| Compound | Symmetry | System | Functional | Remark | Highest Γ-point phonon frequency [cm^-1] |
|---|---|---|---|---|---|
| intermetallic MgLi2 | Fd-3m, cubic | +1% biaxial strain in the (001) plane | SevenNet-0 (machine-learned potential) | without LO-TO splitting | 456 |
| ordered AgIn0.5Al1.5 | Fmm2, orthorhombic | - | MACE-MPA-0 (machine-learned potential) | without LO-TO splitting | 245 |